DFT results

Within r²SCAN, ZrPtGe [F-43m] is found to have a net magnetization of 0.0 Bohr magnetons per atom.